Crystal & Space group & Theory & Remark & ΔE_mix vs. Fd-3m ZnAl2O4 and Fd-3m CuAl2O4 [meV per atom] \\
\hline
ZnCuAl4O8 & F-43m, #216 & AM05 & doubtful: it includes the strain energy of another functional's geometry & 2.380 \\